First-principles data

| Crystal | Space group | Case | Theory | Remark | Classical migration barrier in the [100] direction (no zero-point correction) [eV] | Migration energy Em along [100] including r2SCAN ZPE [eV] |
|---|---|---|---|---|---|---|
| zirconium disilicide | Cmcm | interstitial sulfur (S_{i}) diffusion, stable configuration: substitutional S on the Si sublattice plus the ejected Si atom | PBEsol on rescaled r²SCAN geometries | not checked against measurements | 1.08 | 1.07 |